First-principles data

formula & system & method & remark & net spin moment (charge state -1) [μB] & length of the H atom's shortest bond, to C (charge state -1) [Å] & intrinsic atomic orbital (IAO) charge of the H atom (charge state -1) [e] & largest Hirshfeld spin of one atom, on C (charge state -1) [μB] \\
\hline
Si-site vacancy with H added, near the interface of SiO$_2$ on the polar faces of 4H-SiC & depth 0.7 Å in the 4H-SiC, SiO$_2$ on Si-face (0001), interface 1 & hybrid DFT (HSE06) & one site in one model; a broken-symmetry spin state & 0.00 & 1.097 & 0.20 & 0.58 \\